Calculated properties

Crystal  Symmetry  Case  Method  Remark  Result
third intermediate in the aqueous cleavage of the Hf-O bond of HfF3-OSi(OH)3 (a cluster model of a silicate of Hf) by HF  -  3 further explicit waters, etchant at 1 mol/L, a path on which the metal first binds the new group; at this point: with the bond whole and a new group other than water on the metal  B3LYP-D4/C-PCM  -  d(Hf–O) for the bond to the leaving group 2.281 Å
an isolated pair of neutral Te and W atoms  -  lowest electronic state found, head-on collision, by centre-of-mass energy  scalar-relativistic MP2  not checked against measurements; lacks spin-orbit coupling, which matters here  turning-point distance for a collision energy of 10 eV 1.732 Å; turning-point distance for a collision energy of 30 eV 1.537 Å; turning-point distance for a collision energy of 100 eV 1.255 Å
near-interface Ga dangling bond backed by three N, SiO₂ on the polar faces of GaN  -  0.7 Å into the GaN from interface 1, the Ga face, (0001), of GaN against SiO2, total charge 0, reaction: among the atoms of Ga• + HCl, a step that breaks O-H and forms Ga-Cl  r²SCAN+rVV10  one path at one site in one model; a more direct path may be much lower; a doubtful saddle; no saddle lies above both ends; the products have a lower arrangement; not checked against measurements  activation energy for the reverse reaction, Ea,r 0.00 eV
quartz (SiO₂)  P3₂21, No. 154  substitutional C impurity at the O site adjacent to a substitutional B impurity at the Si site, in its lowest form at each charge  DFT-HSE06  the supercell may bias an open shell's anisotropy; not checked against measurements  formation energy change ΔE_form of the defect in charge state 0 for a -1.5% hydrostatic change in cell volume -51 meV; formation energy change ΔE_form of the defect in charge state 0 for a +1.5% hydrostatic change in cell volume 64 meV; strain-induced shift in formation energy under -2% in-plane biaxial strain on (001), charge state q = 0 -297 meV; strain-induced shift in formation energy under +2% in-plane biaxial strain on (001), charge state q = 0 387 meV; formation enthalpy change of the defect in charge state 0 with uniaxial loading along [100] to -1% strain, preferred orientation -150 meV; formation enthalpy change of the defect in charge state 0 with uniaxial loading along [100] to +1% strain, preferred orientation 38 meV
isolated F adatom on a free-standing β-As monolayer  -  -  DFT-HSE06  not checked against measurements  neutral defect formation energy referenced to F₂ gas -1.60 eV
bcc Mo  -  Re substitutional  DFT-PBEsol  this method missed its lab check  formation energy relative to the unstrained crystal at -1.5% hydrostatic volume strain -20 meV; formation energy relative to the unstrained crystal at +1.5% hydrostatic volume strain 21 meV; formation energy relative to the unstrained crystal at -2% biaxial strain in the (110) plane -25 meV; formation energy relative to the unstrained crystal at +2% biaxial strain in the (110) plane 33 meV; ΔE^f (σ ∥ [100], ε = -1%) -7 meV; ΔE^f (σ ∥ [100], ε = +1%) 6 meV
Cu(111)-mediated cleavage SiH₂N(C(CH₃)(NCH(CH₃)₂))(CH(CH₃)₂)_ads → iPr-amd_ads + SiH₂_ads  -  iPr-amd: N,N'-diisopropylacetamidinate  RPBE//rev-vdW-DF2  -  activation barrier relative to the adsorbed reactant 1.13 eV
interstitial hydrogen in amorphous indium tin zinc oxide (In:Sn:Zn = 3:1:2)  -  145-atom sample no. 1, Fermi level at the conduction band minimum, against ½H2  DD-PBE0  a learned potential made the glass; the activation energy is too high, to judge by measurements  formation plus migration energy for long-range diffusion, from the lowest-energy site, charge state +1 0.22 eV
rutile MgF₂  -  substitutional Fe impurity at the Mg site  DFT-HSE06  this method missed its lab check on levels  zero-phonon line energy E_ZPL for capture of an electron by the defect with charge +1 5.18 eV; reorganization energy for electron capture by the q = +1 defect 1.78 eV; average phonon energy for electron capture in charge state +1 67 meV; lower bound on the HR factor for electron capture at charge +1 26.6; classical barrier for electron capture by multiphonon emission at a center of charge +1 1.63 eV; emission peak energy for radiative electron capture in charge state +1 3.41 eV
a-TiO₂ (4.1 OH/nm²)  -  reaction SiMe2(NMe2)2 → SiMe2(NMe2)* + NMe2* (SiMe2(NMe2)2 = bis(dimethylamino)dimethylsilane), 1.46 nm² cell, gas at 10 Pa  transition-state theory on optB88-vdW//r²SCAN+rVV10  r2SCAN+rVV10 missed its lab check on sticking probabilities; a lower path may exist; one patch of a glass that a learned potential made; with estimated vibrations  log10 of the forward rate constant from the adsorbed state (s⁻¹) at 250 °C 1.0
HfF₄ (100) surface  -  reaction Hf* + 4 F* + HBr(g) → Hf vacancy + HfF3Br(g) + HF(g) at a top Hf atom (originally bonded to 6 F), 1.52 nm² cell  rev-vdW-DF2//r²SCAN+rVV10  r2SCAN+rVV10 missed its lab check on which materials etch  overall reaction energy per atom removed 2.91 eV
vacuum-separated ZrO₂ (101) slab containing 8 cation planes and constructed from the non-centrosymmetric orthorhombic structure (space group Pca2_1)  -  polar axis c, with 4 H2O taken up on each face per 37 Å² cell  r²SCAN+rVV10  not checked against measurements; it may have no barrier to the lower form; some molecules are loosely bound and turn easily; sensitive to the arrangement of H; only metastable  vacuum level of the positively polarized surface relative to the negatively polarized surface -2.91 eV; shift in bulk-based ionization potential from the bare-slab value (averaged over both surfaces) -0.72 eV
dissociative attachment process e + SbH₂Cl → H⁻ + SbHCl in the gas phase  -  -  ωB97M-V//ωB97X-D3(BJ)  not checked against measurements  thermochemical onset at 0 K 1.91 eV
CH₃CCHCCH₃ adsorbed on the (100) facet of RuAl with Al as the terminating layer  -  -  RPBE//rev-vdW-DF2  the same calculation in rev-vdW-DF2 missed its lab check  E_form using CH₄ gas and H₂ gas as references 5.89 eV
reactant complex of the gas-phase abstraction Ru(C6H6)(chd) + NH2 → Ru(cyclo[CH2CHCHCHCHCH])(C6H6) + NH3  -  doublet; chd: 1,3-cyclohexadiene  r²SCAN-D4//ωB97X-D3(BJ)  not checked against measurements  enthalpy relative to the separated reactants at 298 K -9.3 kJ mol⁻¹
gallium diffusion in bulk face-centered cubic gold  -  -  DFT-PBEsol  the same calculation in r2SCAN missed its lab check  excess energy of Ga on a substitutional site over the most favorable Ga configuration there 0.00 eV; excess energy of the Ga_Au–V_Au defect complex over the most favorable Ga state there 0.52 eV
gaseous Ge(vinyl)4  -  name: tetravinylgermane  binary-encounter-Bethe (BEB) theory on Hartree-Fock orbitals with an ωB97M-V threshold  not checked against measurements  ⟨σ_ion v⟩ for Maxwellian electrons at kT_e = 2 eV 7e-16 m³/s; ⟨σ_ion v⟩ for Maxwellian electrons at kT_e = 3 eV 5.4e-15 m³/s; ⟨σ_ion v⟩ for Maxwellian electrons at kT_e = 5 eV 3.3e-14 m³/s; ⟨σ_ion v⟩ for Maxwellian electrons at kT_e = 10 eV 1.6e-13 m³/s
O_i in a-In-Zn-O (In:Zn = 1:5)  -  charge -2, as an oxide ion, with O bonded to Zn at 2.00 Å, In at 2.09 Å, In at 2.24 Å, In at 2.27 Å  DFT-r2SCAN  a learned potential made the glass  wavenumber of the highest harmonic normal mode of the defect in a frozen host 559 cm-1; net charge on that O (Bader partitioning) -1.30 e
isolated neutral Fe–La diatomic system  -  lowest electronic state found  scalar-relativistic r²SCAN  -  HOMO energy at 0.7 Å -1.36 eV; HOMO energy at 0.8 Å -2.19 eV; HOMO energy at 0.9 Å -2.51 eV; HOMO energy at 1 Å -2.69 eV; HOMO energy at 1.1 Å -2.71 eV; HOMO energy at 1.2 Å -2.67 eV
N at the coincidence interface of Cu(111) with two sheets of graphene  -  one solute atom per 0.66 nm², matched at 12:13 surface cells, rotated by 16.1°, graphene strained by -1.5% and -1.5%  r²SCAN+rVV10  not checked against measurements; an idealized interface, with no sites tried inside the graphene  E_seg at the most stable segregation site, relative to an interstitial site in bulk Cu (negative if bound) -0.54 eV
a 6-atom Au cluster on bare monoclinic HfO2(-111)  -  unreacted with the surface  HSE06+D3(BJ)//r²SCAN+rVV10  the same calculation in r2SCAN+rVV10 missed its lab check; rests on an intact structure that is metastable against reacting with the surface; the flat form isn't level  energy of the heaped or upright form less the flat-lying form -0.32 eV
[AsCl₂(OH)] in water  -  trigonal pyramidal, singlet  B3LYP-D4/C-PCM with no outer waters  -  min. bond length (As-Cl) 2.237 Å; maximum bond length r_max(As–Cl) 2.271 Å; As–O distance to the hydroxido ligand 1.794 Å
Th at the coincidence interface of Ir(111) with Si-terminated 3C-SiC(111)  -  one solute atom per 0.77 nm², matched at 4:3 surface cells, rotated by 30°, SiC strained by 1.9% and 1.9%  DFT-PBEsol  the same calculation in r2SCAN missed its lab check; an idealized interface, with no sites tried inside the SiC; the conductor would break within itself first; includes a transfer of charge that parted faces wouldn't have  solute-induced change in the work of separation per solute atom in the Rice-Wang model, solute on the SiC side after fracture (negative = embrittling) 0.16 eV
GaN (P63mc) with Si on 2.78% of the Ga sites (1.2×10²¹ cm⁻³)  -  periodic array of neutral dopants, at the undoped r2SCAN lattice, no spin-orbit coupling  TASK on r²SCAN geometries  not checked against measurements  Fermi energy measured from the bottom of the conduction band 1.313 eV